Relaxed structures from a DFT study of interstitial O in amorphous In-Zn oxide (In:Zn = 1:3)

They can include metastable forms and reference structures, such as a clean host or a free molecule. Learned potentials proposed many of the starting structures, and made any amorphous part.

A periodic cell (In18O82Zn54), relaxed in r2SCAN:
154
Lattice="12.3602 0 0 0 12.3602 0 0 0 12.3602" pbc="T T T"
O 11.198 9.982 0.102
O 4.957 6.979 0.412
O 1.067 7.951 0.391
Zn 0.788 9.938 0.478
Zn 3.544 1.617 0.598
O 2.836 4.91 0.738
In 1.157 3.624 0.904
O 6.819 4.339 0.885
O 11.46 3.287 0.953
Zn 8.811 3.988 1.048
Zn 11.556 7.07 1.025
O 3.915 12.021 1.028
O 6.59 0.882 1.056
O 1.544 1.47 1.068
Zn 2.031 6.557 1.362
Zn 8.435 0.306 1.537
O 9.7 5.63 1.497
Zn 4.121 8.524 1.528
O 8.84 8.633 1.459
O 10.341 12.223 1.472
Zn 6.323 2.67 1.815
Zn 5.975 5.9 1.778
Zn 10.878 1.682 1.878
Zn 10.416 9.935 1.894
Zn 2.195 12.058 1.929
O 8.918 2.268 1.967
O 4.426 2.391 2.018
O 0.307 5.62 1.958
O 1.168 10.505 2.32
Zn 3.644 4.054 2.418
Zn 11.035 4.582 2.448
In 5.467 12.023 2.43
In 7.174 9.239 2.52
Zn 8.968 6.921 2.627
O 11.49 8.255 2.572
O 5.14 9.779 2.645
O 7.51 11.341 2.676
O 2.841 7.659 2.754
O 7.006 7.119 2.9
Zn 1.071 8.625 2.922
O 1.831 3.657 2.971
O 4.826 5.216 3.332
O 11.855 1.699 3.596
Zn 1.434 1.948 3.704
O 2.386 0.288 3.77
O 6.609 2.344 3.845
Zn 1.196 5.316 3.776
O 10.15 10.513 3.786
In 8.621 2.566 4.038
O 10.065 3.968 4.037
Zn 11.061 12.28 4.057
Zn 3.935 6.668 4.276
Zn 1.508 10.921 4.417
O 9.451 7.09 4.545
Zn 8.363 11.199 4.507
O 5.214 12.1 4.549
O 9.339 0.714 4.636
Zn 5.645 3.938 4.615
In 10.854 8.688 4.589
O 7.256 9.358 4.664
O 0.545 9.047 4.822
In 5.154 9.883 4.938
O 12.158 4.911 5.044
Zn 3.618 0.924 5.083
Zn 11.67 3.018 5.086
In 7.225 7.24 5.13
O 7.086 5.106 5.19
Zn 10.308 5.499 5.225
O 2.221 6.225 5.159
O 3.027 9.863 5.207
O 0.094 11.908 5.436
O 5.116 7.699 5.453
Zn 2.056 8.114 5.599
O 1.663 2.569 5.72
O 4.622 2.576 5.691
In 6.387 1.121 5.773
O 7.598 11.719 6.278
O 7.957 2.465 6.482
O 10.216 9.282 6.539
Zn 9.524 1.161 6.554
Zn 0.65 5.636 6.571
Zn 11.622 10.646 6.667
O 2.877 0.154 6.756
In 0.849 0.985 6.789
O 11.308 2.22 6.863
In 3.129 3.579 6.902
In 7.935 4.74 6.997
O 9.97 5.032 7.111
O 12.02 7.177 7.076
O 5.055 9.967 7.148
O 7.999 7.024 7.185
Zn 10.094 7.367 7.346
In 2.994 10.424 7.287
Zn 8.916 10.533 7.281
O 4.221 5.319 7.387
Zn 4.817 7.946 7.409
O 10.288 11.953 7.433
O 2.713 8.079 7.572
O 0.892 10.303 7.665
O 5.893 0.763 7.902
Zn 6.37 11.191 7.877
O 1.535 4.703 7.968
Zn 0.697 8.358 8.064
Zn 10.642 3.55 8.187
Zn 3.985 0.62 8.332
Zn 2.804 6.248 8.366
Zn 7.274 2.143 8.518
O 3.401 2.469 8.7
O 7.036 4.172 8.739
O 7.73 10.027 8.725
Zn 5.444 5.333 8.827
O 0.661 0.793 8.925
O 9.334 2.004 8.971
O 5.611 7.318 9.116
In 7.698 7.867 9.148
In 10.874 0.562 9.16
O 9.852 7.798 9.251
O 3.086 11.367 9.255
In 0.963 11.022 9.653
O 11.254 4.544 9.807
Zn 0.906 4.733 9.838
Zn 1.952 1.982 9.955
O 0.639 8.834 9.952
O 11.17 11.003 9.996
Zn 4.706 2.679 10.2
Zn 10.052 5.984 10.275
O 2.362 6.066 10.29
O 6.645 2.192 10.508
O 5.064 4.558 10.629
In 11.002 8.949 10.61
Zn 7.476 10.606 10.623
O 8.115 6.186 10.736
O 5.71 11.441 10.667
Zn 8.772 1.669 10.89
In 7.173 4.326 11.028
Zn 1.885 7.796 11.004
O 3.651 8.726 10.992
O 3.539 1.333 11.075
O 0.988 3.223 11.107
Zn 5.477 7.977 11.109
O 11.162 1.208 11.206
O 7.285 8.738 11.174
Zn 11.101 3.26 11.342
In 3.727 11.435 11.294
O 8.513 12.153 11.358
O 9.071 3.442 11.534
Zn 6.412 0.571 11.567
Zn 3.847 5.635 11.636
O 10.58 7.22 11.744
O 1.449 11.458 11.665
Zn 10.402 11.709 11.908
Zn 0.488 0.793 12.015
Zn 8.618 7.585 12.159
O 3.576 9.524 12.256

A periodic cell (In18O82Zn54), relaxed in HSE06:
154
Lattice="12.3602 0 0 0 12.3602 0 0 0 12.3602" pbc="T T T"
O 11.176 9.995 0.089
O 4.958 6.972 0.409
O 1.062 7.962 0.386
Zn 0.764 9.95 0.478
Zn 3.539 1.603 0.606
O 2.808 4.911 0.727
In 1.154 3.615 0.905
O 6.827 4.34 0.876
O 11.467 3.287 0.951
Zn 8.809 3.996 1.036
Zn 11.552 7.078 1.027
O 3.917 12.014 1.042
O 6.587 0.867 1.076
O 1.543 1.472 1.064
Zn 2.008 6.557 1.362
O 9.7 5.634 1.507
Zn 4.112 8.524 1.517
O 8.816 8.633 1.466
O 10.327 12.233 1.462
Zn 8.43 0.31 1.566
Zn 6.329 2.666 1.817
Zn 5.978 5.897 1.784
Zn 10.868 1.689 1.886
Zn 10.394 9.938 1.887
Zn 2.196 12.067 1.941
O 8.912 2.28 1.975
O 4.434 2.427 1.984
O 0.3 5.629 1.968
O 1.164 10.514 2.316
Zn 3.634 4.066 2.402
Zn 11.033 4.584 2.444
In 5.474 11.992 2.425
In 7.169 9.224 2.545
Zn 8.973 6.926 2.639
O 11.475 8.273 2.568
O 5.146 9.766 2.646
O 2.831 7.66 2.742
O 7.504 11.32 2.677
O 7.012 7.112 2.917
Zn 1.062 8.639 2.918
O 1.824 3.659 2.961
O 4.821 5.21 3.334
O 11.852 1.704 3.6
Zn 1.429 1.959 3.722
O 2.383 0.3 3.776
Zn 1.186 5.305 3.786
O 10.147 10.523 3.788
O 6.623 2.357 3.858
In 8.624 2.566 4.036
O 10.052 3.97 4.038
Zn 11.061 12.289 4.081
Zn 3.929 6.665 4.272
Zn 1.508 10.928 4.419
Zn 8.36 11.203 4.5
O 5.224 12.095 4.538
O 9.341 0.732 4.641
Zn 5.651 3.943 4.624
O 9.465 7.103 4.557
In 10.85 8.706 4.578
O 7.236 9.35 4.673
O 0.533 9.049 4.817
In 5.139 9.874 4.932
O 12.151 4.897 5.05
Zn 3.623 0.909 5.094
Zn 11.639 3.015 5.089
In 7.222 7.242 5.141
O 7.075 5.123 5.222
Zn 10.305 5.497 5.23
O 2.212 6.238 5.151
O 3.023 9.865 5.212
O 5.115 7.701 5.449
O 0.101 11.916 5.449
Zn 2.042 8.12 5.603
O 1.692 2.557 5.737
O 4.631 2.566 5.698
In 6.389 1.126 5.767
O 7.613 11.73 6.265
O 7.945 2.462 6.49
O 10.228 9.291 6.526
Zn 9.519 1.162 6.568
Zn 0.652 5.63 6.568
Zn 11.635 10.65 6.677
O 2.872 0.142 6.763
In 0.855 0.991 6.789
O 11.319 2.213 6.865
In 3.144 3.559 6.918
In 7.936 4.75 7.005
O 9.959 5.016 7.108
O 12.027 7.166 7.102
O 5.038 9.972 7.13
O 8.007 7.03 7.188
In 2.99 10.426 7.286
Zn 8.931 10.537 7.29
O 4.22 5.291 7.4
Zn 10.102 7.398 7.352
Zn 4.808 7.957 7.406
O 10.296 11.954 7.44
O 2.712 8.069 7.572
O 0.903 10.295 7.673
Zn 6.38 11.181 7.825
O 5.896 0.751 7.885
O 1.54 4.688 7.965
Zn 0.709 8.354 8.076
Zn 10.638 3.547 8.189
Zn 3.991 0.605 8.331
Zn 2.805 6.228 8.362
Zn 7.268 2.147 8.503
O 3.419 2.455 8.703
O 7.043 4.174 8.735
O 7.72 10.021 8.706
Zn 5.455 5.336 8.831
O 0.667 0.785 8.916
O 9.359 1.989 8.955
O 5.625 7.318 9.103
In 7.703 7.867 9.143
In 10.892 0.552 9.159
O 9.85 7.819 9.259
O 3.087 11.353 9.261
In 0.971 11.019 9.651
O 11.255 4.546 9.813
Zn 0.907 4.728 9.838
Zn 1.967 1.98 9.949
O 0.637 8.84 9.959
O 11.188 10.999 9.984
Zn 4.717 2.673 10.21
Zn 10.055 5.995 10.28
O 2.359 6.067 10.29
O 6.659 2.19 10.502
O 5.077 4.553 10.631
In 11.011 8.957 10.61
Zn 7.451 10.605 10.598
O 8.114 6.179 10.726
O 5.7 11.444 10.708
Zn 8.775 1.676 10.858
In 7.18 4.325 11.024
Zn 1.888 7.801 11
O 3.658 8.717 11.012
O 3.548 1.327 11.077
O 0.995 3.211 11.107
Zn 5.485 7.966 11.103
O 11.167 1.2 11.195
O 7.292 8.732 11.151
Zn 11.103 3.252 11.34
In 3.724 11.443 11.301
O 8.503 12.157 11.325
O 9.069 3.442 11.527
Zn 6.438 0.571 11.578
Zn 3.846 5.617 11.637
O 10.575 7.24 11.742
O 1.449 11.458 11.655
Zn 10.377 11.72 11.9
Zn 0.495 0.792 12.008
Zn 8.619 7.597 12.148
O 3.595 9.521 12.228

A periodic cell (In18O82Zn54, charge -1, net moment 1 μB), relaxed in r2SCAN:
154
Lattice="12.3602 0 0 0 12.3602 0 0 0 12.3602" pbc="T T T"
O 11.329 9.965 0.127
O 2.98 9.473 0.232
O 0.958 7.763 0.335
O 4.927 7.057 0.393
Zn 0.937 9.845 0.483
Zn 3.533 1.566 0.58
O 2.874 4.88 0.753
O 11.464 3.257 0.947
In 1.166 3.616 0.917
O 6.799 4.358 0.879
O 6.553 0.906 0.963
Zn 8.794 3.981 1.042
Zn 11.545 7.009 1.03
O 3.94 11.981 0.964
O 1.568 1.459 1.104
Zn 8.404 0.25 1.326
Zn 2.012 6.518 1.355
O 9.705 5.599 1.522
O 8.85 8.658 1.452
O 10.343 12.184 1.475
Zn 4.033 8.565 1.559
Zn 10.863 1.642 1.847
Zn 6.321 2.668 1.793
Zn 5.949 5.939 1.753
O 8.903 2.233 1.915
Zn 10.469 9.936 1.883
Zn 2.245 11.962 1.904
O 4.43 2.312 2.04
O 0.303 5.552 2.001
Zn 3.672 3.997 2.42
O 1.124 10.488 2.366
In 5.468 12.07 2.402
Zn 11.032 4.53 2.463
In 7.165 9.26 2.493
Zn 8.978 6.939 2.603
O 11.466 8.207 2.589
O 5.131 9.789 2.642
O 7.504 11.369 2.622
O 2.792 7.608 2.786
O 7.011 7.134 2.878
Zn 1.036 8.587 2.942
O 1.859 3.629 2.989
O 4.828 5.212 3.314
O 11.847 1.692 3.58
Zn 1.43 1.892 3.637
O 2.409 0.256 3.742
O 6.623 2.357 3.838
Zn 1.21 5.28 3.803
O 10.152 10.504 3.779
In 8.643 2.507 3.982
Zn 11.071 12.264 4.041
O 10.064 3.934 4.055
Zn 3.927 6.652 4.28
Zn 1.502 10.905 4.415
O 9.442 7.075 4.54
Zn 8.358 11.215 4.469
O 5.221 12.117 4.531
Zn 5.658 3.947 4.609
In 10.835 8.683 4.595
O 7.256 9.378 4.638
O 9.358 0.695 4.652
O 0.529 9.02 4.843
In 5.143 9.897 4.914
Zn 3.609 0.93 5.073
Zn 11.709 3.006 5.093
O 12.154 4.913 5.071
In 7.233 7.261 5.121
O 7.064 5.135 5.212
Zn 10.3 5.483 5.222
O 2.23 6.192 5.192
O 3.018 9.858 5.212
O 5.118 7.709 5.432
O 0.1 11.909 5.436
Zn 2.048 8.096 5.613
O 1.639 2.567 5.705
O 4.612 2.592 5.676
In 6.381 1.133 5.773
O 7.599 11.725 6.261
O 7.952 2.463 6.496
O 10.208 9.299 6.539
Zn 9.533 1.177 6.564
Zn 0.634 5.644 6.604
Zn 11.63 10.645 6.671
O 2.886 0.166 6.753
In 0.855 0.984 6.801
O 11.308 2.228 6.876
In 3.102 3.606 6.881
In 7.954 4.752 6.992
O 9.987 5.027 7.123
O 12.037 7.196 7.127
O 5.061 9.984 7.122
O 8.042 7.053 7.178
In 2.998 10.435 7.296
Zn 8.923 10.565 7.292
O 4.207 5.327 7.4
Zn 10.113 7.391 7.36
Zn 4.818 7.968 7.393
O 10.306 11.969 7.444
O 2.725 8.082 7.557
O 0.893 10.306 7.671
O 5.89 0.763 7.904
Zn 6.379 11.195 7.859
O 1.53 4.723 8.005
Zn 0.737 8.359 8.122
Zn 10.659 3.551 8.209
Zn 3.986 0.625 8.37
Zn 2.816 6.266 8.413
Zn 7.277 2.151 8.507
O 3.385 2.484 8.666
O 7.042 4.185 8.727
Zn 5.487 5.392 8.79
O 7.744 10.09 8.759
O 0.659 0.814 8.931
O 9.316 1.99 9.008
O 5.674 7.345 9.052
In 7.73 7.921 9.147
In 10.861 0.565 9.195
O 9.885 7.826 9.267
O 3.087 11.403 9.251
In 0.96 11.056 9.651
O 11.261 4.539 9.839
Zn 0.932 4.759 9.895
Zn 2.005 1.956 9.986
O 0.716 8.866 9.994
O 11.168 10.989 10.004
Zn 4.67 2.835 10.134
Zn 10.057 5.995 10.276
O 2.368 6.133 10.329
O 6.626 2.214 10.486
O 5.087 4.656 10.612
O 3.784 8.889 10.577
O 8.12 6.2 10.717
In 11.085 8.92 10.657
Zn 7.478 10.676 10.693
O 5.673 11.384 10.758
Zn 8.634 1.618 10.924
In 7.181 4.348 11.015
O 3.7 1.41 11.06
O 1.04 3.216 11.121
Zn 2.101 7.965 11.084
Zn 5.444 8.074 11.078
O 11.197 1.206 11.223
O 7.283 8.767 11.172
Zn 11.061 3.231 11.347
In 3.698 11.029 11.305
Zn 5.954 0.707 11.521
O 9.038 3.406 11.535
O 8.582 12.12 11.462
Zn 3.838 5.681 11.648
O 1.465 11.514 11.637
O 10.532 7.217 11.765
Zn 10.498 11.679 11.91
Zn 0.526 0.814 12.024
Zn 8.601 7.625 12.14

A periodic cell (In18O82Zn54, charge -1, net moment 1 μB), relaxed in HSE06:
154
Lattice="12.3602 0 0 0 12.3602 0 0 0 12.3602" pbc="T T T"
O 11.315 9.977 0.112
O 3.003 9.477 0.202
O 0.962 7.787 0.345
O 4.926 7.045 0.392
Zn 0.937 9.862 0.474
Zn 3.531 1.557 0.59
O 2.844 4.883 0.742
O 11.472 3.257 0.942
In 1.163 3.608 0.918
O 6.802 4.356 0.869
O 6.543 0.891 0.986
Zn 8.787 3.987 1.028
Zn 11.55 7.029 1.028
O 3.937 11.979 0.99
O 1.565 1.465 1.096
Zn 8.399 0.241 1.322
Zn 1.994 6.518 1.36
O 9.696 5.603 1.524
O 8.83 8.655 1.459
O 10.337 12.189 1.466
Zn 4.022 8.565 1.552
Zn 10.858 1.646 1.849
Zn 6.318 2.663 1.797
Zn 5.954 5.934 1.761
O 8.901 2.236 1.907
Zn 10.457 9.942 1.875
Zn 2.236 11.987 1.921
O 4.431 2.358 2.012
O 0.294 5.564 2.005
Zn 3.655 4.019 2.408
Zn 11.026 4.538 2.448
O 1.129 10.496 2.363
In 5.476 12.03 2.397
In 7.165 9.241 2.515
Zn 8.988 6.943 2.617
O 11.45 8.224 2.588
O 5.14 9.773 2.645
O 7.501 11.344 2.615
O 2.784 7.611 2.781
O 7.019 7.125 2.894
Zn 1.027 8.603 2.937
O 1.845 3.637 2.98
O 4.824 5.208 3.321
O 11.84 1.699 3.584
Zn 1.422 1.914 3.668
O 2.401 0.276 3.755
Zn 1.192 5.274 3.813
O 10.15 10.514 3.783
O 6.641 2.37 3.851
In 8.652 2.499 3.96
O 10.046 3.937 4.045
Zn 11.071 12.272 4.063
Zn 3.92 6.65 4.279
Zn 1.503 10.913 4.413
Zn 8.356 11.22 4.458
O 5.234 12.111 4.519
Zn 5.668 3.951 4.617
O 9.454 7.087 4.554
In 10.83 8.701 4.584
O 7.24 9.368 4.645
O 9.358 0.712 4.658
O 0.516 9.024 4.841
In 5.132 9.886 4.909
Zn 3.62 0.917 5.081
Zn 11.664 3.005 5.096
O 12.142 4.898 5.077
In 7.232 7.262 5.132
O 7.055 5.152 5.244
Zn 10.29 5.477 5.227
O 2.216 6.207 5.185
O 3.015 9.861 5.215
O 5.119 7.71 5.43
O 0.108 11.919 5.447
Zn 2.035 8.105 5.616
O 1.672 2.561 5.724
O 4.627 2.582 5.684
In 6.387 1.136 5.768
O 7.613 11.73 6.247
O 7.938 2.456 6.516
O 10.22 9.307 6.527
Zn 9.527 1.178 6.575
Zn 0.634 5.636 6.602
Zn 11.642 10.65 6.678
O 2.882 0.156 6.757
In 0.862 0.992 6.798
O 11.318 2.22 6.877
In 3.122 3.585 6.899
In 7.95 4.76 7.004
O 9.97 5.003 7.117
O 5.046 9.989 7.105
O 8.048 7.06 7.183
O 12.041 7.181 7.158
In 2.994 10.439 7.29
Zn 8.937 10.57 7.301
O 4.208 5.3 7.413
Zn 10.12 7.426 7.369
Zn 4.811 7.979 7.392
O 10.312 11.97 7.45
O 2.724 8.073 7.559
O 0.905 10.299 7.677
Zn 6.388 11.183 7.814
O 5.893 0.747 7.887
O 1.537 4.707 8
Zn 0.748 8.357 8.13
Zn 10.647 3.544 8.213
Zn 3.994 0.609 8.362
Zn 2.813 6.246 8.406
Zn 7.271 2.152 8.496
O 3.407 2.47 8.669
O 7.044 4.188 8.727
O 7.736 10.086 8.746
Zn 5.493 5.4 8.799
O 0.668 0.805 8.919
O 9.34 1.974 9
O 5.682 7.35 9.044
In 7.731 7.921 9.146
In 10.885 0.559 9.188
O 9.879 7.847 9.278
O 3.09 11.389 9.25
In 0.968 11.052 9.646
O 11.263 4.539 9.844
Zn 0.933 4.746 9.89
Zn 2.028 1.953 9.98
O 0.707 8.873 9.999
O 11.184 10.99 9.991
Zn 4.687 2.824 10.141
Zn 10.062 6.006 10.28
O 2.367 6.13 10.327
O 6.639 2.205 10.478
O 5.1 4.646 10.615
O 3.784 8.887 10.594
O 8.122 6.191 10.708
In 11.089 8.931 10.656
Zn 7.463 10.673 10.678
O 5.665 11.374 10.804
Zn 8.641 1.619 10.9
In 7.186 4.347 11.01
O 3.721 1.401 11.067
O 1.053 3.198 11.12
Zn 2.086 7.957 11.076
Zn 5.453 8.067 11.088
O 11.199 1.2 11.21
O 7.293 8.76 11.155
Zn 11.056 3.225 11.344
In 3.692 11.044 11.31
Zn 5.964 0.707 11.533
O 9.033 3.407 11.525
O 8.57 12.122 11.457
Zn 3.838 5.661 11.646
O 1.47 11.522 11.619
O 10.535 7.234 11.76
Zn 10.483 11.687 11.9
Zn 0.532 0.822 12.011
Zn 8.606 7.628 12.134

A periodic cell (In18O82Zn54, charge -1, net moment 1 μB), relaxed in HSE06:
154
Lattice="12.3602 0 0 0 12.3602 0 0 0 12.3602" pbc="T T T"
O 11.261 9.852 0.149
O 4.87 6.93 0.379
O 1.117 7.958 0.439
Zn 3.512 1.501 0.537
Zn 0.794 9.932 0.521
O 2.82 4.866 0.736
O 11.492 3.331 0.928
In 1.188 3.545 0.875
O 6.788 4.311 0.877
O 6.435 0.919 1.035
O 1.507 1.42 0.989
Zn 8.78 3.948 1.026
Zn 11.592 7.074 0.989
O 3.875 11.886 0.993
O 10.924 12.327 1.162
Zn 8.355 0.357 1.327
Zn 4.034 8.586 1.326
Zn 2.043 6.514 1.369
O 8.833 8.558 1.541
O 9.651 5.555 1.566
Zn 5.926 5.898 1.745
Zn 6.188 2.683 1.804
Zn 10.917 1.734 1.891
O 8.958 2.163 1.913
Zn 10.434 9.773 1.885
Zn 2.166 12.085 1.927
O 4.304 2.343 1.986
O 0.312 5.647 1.975
Zn 3.598 4.024 2.421
Zn 11.057 4.591 2.428
O 1.227 10.477 2.354
In 5.47 11.974 2.359
In 7.15 9.221 2.48
O 5.137 9.767 2.518
O 7.572 11.342 2.532
Zn 8.902 6.859 2.638
O 11.509 8.187 2.608
O 2.878 7.69 2.692
O 6.944 7.11 2.899
Zn 1.086 8.594 2.929
O 1.78 3.647 2.964
O 4.792 5.183 3.318
O 11.858 1.698 3.626
Zn 1.433 1.961 3.749
O 10.177 10.527 3.705
O 2.377 0.301 3.772
O 6.612 2.363 3.81
Zn 1.151 5.304 3.779
In 8.618 2.502 3.977
O 10.048 3.91 4.017
Zn 11.098 12.273 4.071
Zn 3.914 6.695 4.197
Zn 1.495 10.917 4.397
Zn 8.359 11.218 4.421
O 5.24 12.085 4.478
O 9.361 0.694 4.625
Zn 5.649 3.941 4.611
O 9.428 7.097 4.56
In 10.838 8.694 4.575
O 7.212 9.384 4.599
O 0.517 9.059 4.821
In 5.118 9.884 4.883
Zn 3.639 0.893 5.074
Zn 11.62 3.004 5.109
O 12.125 4.893 5.062
O 2.199 6.26 5.105
In 7.195 7.253 5.112
O 7.071 5.126 5.177
Zn 10.261 5.466 5.183
O 3.013 9.868 5.186
O 5.097 7.718 5.403
O 0.105 11.909 5.466
Zn 2.016 8.124 5.604
O 4.634 2.555 5.687
In 6.379 1.121 5.773
O 1.69 2.572 5.757
O 7.609 11.722 6.227
O 7.941 2.447 6.447
O 10.197 9.29 6.501
Zn 9.498 1.133 6.567
Zn 0.645 5.656 6.557
Zn 11.619 10.641 6.692
O 2.898 0.137 6.757
In 0.882 0.984 6.796
O 11.31 2.194 6.884
In 3.147 3.564 6.937
In 7.899 4.748 6.974
O 9.925 5.03 7.077
O 12.033 7.203 7.078
O 5.026 9.984 7.08
O 7.906 7.026 7.173
Zn 10.087 7.358 7.335
In 2.967 10.422 7.265
Zn 8.897 10.514 7.298
O 4.23 5.301 7.368
Zn 4.811 7.98 7.356
O 2.703 8.108 7.546
O 10.271 11.931 7.469
O 0.881 10.307 7.7
Zn 6.365 11.174 7.811
O 5.886 0.738 7.89
O 1.574 4.775 7.964
Zn 0.701 8.357 8.116
Zn 10.612 3.561 8.18
Zn 3.969 0.598 8.374
Zn 2.853 6.287 8.357
Zn 7.287 2.138 8.539
O 3.369 2.447 8.705
O 7.007 4.18 8.694
O 7.659 9.985 8.69
Zn 5.434 5.353 8.83
O 0.716 0.773 8.901
O 9.324 1.996 8.934
In 10.936 0.588 9.136
O 5.486 7.357 9.108
O 9.826 7.75 9.207
In 7.645 7.814 9.162
O 3.112 11.28 9.26
O 11.289 4.592 9.748
In 0.978 11.035 9.693
Zn 0.947 4.856 9.824
Zn 1.92 1.954 10.047
O 0.654 8.849 9.992
O 11.229 11.068 10.065
Zn 4.686 2.666 10.189
Zn 10.009 5.953 10.29
O 2.421 6.261 10.297
O 6.62 2.236 10.472
O 5.047 4.548 10.606
In 10.962 8.92 10.573
O 8.077 6.185 10.652
Zn 7.421 10.476 10.652
O 5.758 11.403 10.753
Zn 9.035 1.77 10.934
O 3.569 1.247 11.02
In 7.16 4.333 11.001
O 11.177 1.383 11.057
O 1.085 3.374 11.077
Zn 2.046 8.018 11.084
Zn 5.202 8.045 11.074
O 7.038 8.59 11.145
Zn 11.234 3.348 11.301
O 9.091 9.75 11.333
In 3.747 11.26 11.304
Zn 6.459 0.622 11.503
O 9.099 3.586 11.495
Zn 3.809 5.582 11.619
O 8.503 0.073 11.663
O 10.585 7.168 11.736
O 3.652 9.13 11.7
O 1.463 11.392 11.706
Zn 10.221 11.45 11.867
Zn 8.645 7.781 12.082
Zn 0.119 0.499 12.32

A periodic cell (In18O82Zn54, charge -2), relaxed in r2SCAN:
154
Lattice="12.3602 0 0 0 12.3602 0 0 0 12.3602" pbc="T T T"
O 11.396 9.818 0.183
O 4.801 6.9 0.417
O 1.144 7.893 0.429
Zn 3.516 1.509 0.532
Zn 0.896 9.89 0.518
O 2.849 4.824 0.755
O 11.478 3.326 0.944
In 1.182 3.539 0.891
O 6.765 4.315 0.865
O 6.403 0.941 1.026
O 1.498 1.409 0.986
Zn 11.591 7.113 0.961
O 3.868 11.891 0.997
Zn 8.758 3.964 1.054
O 10.966 12.293 1.208
Zn 4.03 8.591 1.335
Zn 8.327 0.407 1.386
Zn 2.085 6.487 1.369
O 9.652 5.557 1.578
O 8.91 8.685 1.625
Zn 5.922 5.909 1.733
Zn 6.163 2.7 1.793
Zn 10.904 1.722 1.894
O 0.313 5.638 1.948
Zn 10.57 9.877 1.901
Zn 2.145 12.087 1.912
O 8.958 2.195 1.951
O 4.279 2.298 2.034
Zn 11.055 4.595 2.437
O 1.283 10.444 2.368
In 5.438 12.031 2.387
Zn 3.609 4.008 2.454
In 7.153 9.274 2.484
O 5.121 9.783 2.526
Zn 8.928 6.915 2.587
O 11.54 8.17 2.623
O 7.551 11.401 2.583
O 2.885 7.681 2.708
O 6.958 7.138 2.848
O 1.785 3.654 2.989
Zn 1.099 8.562 2.95
O 4.804 5.187 3.321
O 11.872 1.71 3.625
Zn 1.444 1.959 3.749
O 10.21 10.543 3.727
O 2.377 0.293 3.768
O 6.581 2.343 3.785
Zn 1.134 5.328 3.759
In 8.595 2.537 4.034
O 10.07 3.915 4.028
Zn 11.116 12.288 4.054
Zn 3.906 6.687 4.201
Zn 1.492 10.913 4.395
Zn 8.383 11.225 4.444
O 9.419 7.09 4.534
O 5.217 12.085 4.51
O 9.376 0.69 4.607
Zn 5.647 3.931 4.608
In 10.837 8.681 4.583
O 7.228 9.39 4.61
O 0.519 9.073 4.837
In 5.117 9.875 4.874
Zn 3.628 0.907 5.073
Zn 11.633 3.011 5.116
O 12.13 4.907 5.068
O 7.11 5.086 5.128
O 2.193 6.248 5.105
In 7.208 7.232 5.078
Zn 10.259 5.477 5.183
O 3.007 9.855 5.171
O 5.102 7.698 5.385
O 0.103 11.911 5.468
Zn 2.005 8.113 5.605
O 1.674 2.583 5.747
O 4.631 2.556 5.685
In 6.381 1.113 5.771
O 7.619 11.721 6.243
O 7.991 2.437 6.364
O 10.19 9.288 6.511
Zn 9.512 1.109 6.55
Zn 0.648 5.655 6.567
Zn 11.605 10.646 6.69
O 2.902 0.14 6.752
In 0.881 0.988 6.806
O 11.305 2.199 6.897
In 3.141 3.579 6.926
In 7.888 4.731 6.983
O 12.021 7.209 7.042
O 9.929 5.029 7.081
O 7.906 6.996 7.134
O 5.022 9.961 7.069
O 4.214 5.334 7.32
Zn 10.074 7.33 7.34
Zn 4.811 7.948 7.333
In 2.962 10.409 7.256
Zn 8.882 10.485 7.319
O 2.681 8.112 7.537
O 10.253 11.923 7.491
O 0.87 10.315 7.696
Zn 6.349 11.154 7.814
O 5.886 0.718 7.897
O 1.57 4.779 7.972
Zn 0.66 8.359 8.113
Zn 10.613 3.574 8.2
Zn 3.963 0.599 8.376
Zn 2.857 6.306 8.356
Zn 7.28 2.072 8.565
O 6.848 4.028 8.568
O 7.601 9.907 8.639
O 3.359 2.447 8.699
Zn 5.403 5.325 8.811
O 0.733 0.795 8.913
O 9.305 2.028 8.958
O 5.421 7.321 9.082
In 7.617 7.754 9.148
In 10.936 0.611 9.156
O 9.839 7.776 9.195
O 3.14 11.278 9.249
In 1.004 11.041 9.701
O 11.297 4.626 9.756
Zn 0.943 4.878 9.829
O 0.651 8.841 9.984
Zn 1.906 1.972 10.058
O 11.289 11.127 10.097
Zn 4.68 2.637 10.184
O 8.044 5.986 10.273
Zn 9.979 5.986 10.29
O 2.421 6.253 10.291
O 6.595 2.205 10.488
O 5.017 4.529 10.593
In 10.93 8.994 10.582
Zn 7.387 10.338 10.629
O 5.792 11.366 10.745
O 3.548 1.239 11.021
Zn 9.106 1.818 10.988
In 7.141 4.279 10.967
O 11.219 1.443 11.072
O 1.102 3.403 11.086
Zn 2.044 8.013 11.068
Zn 5.167 7.971 11.085
O 6.995 8.423 11.169
Zn 11.247 3.406 11.322
O 9.112 9.895 11.259
In 3.771 11.256 11.308
Zn 6.548 0.563 11.501
O 9.115 3.636 11.524
Zn 3.789 5.558 11.617
O 3.647 9.116 11.706
O 1.517 11.389 11.72
O 8.539 0.205 11.772
O 10.471 7.211 11.766
Zn 10.176 11.403 11.926
Zn 8.687 8.131 12.124
Zn 0.108 0.461 12.313
